CrFe2Ni (P4mm) was studied in PET-OMat-S (machine-learned potential), where its ΔE_f equals 0.1 eV per atom.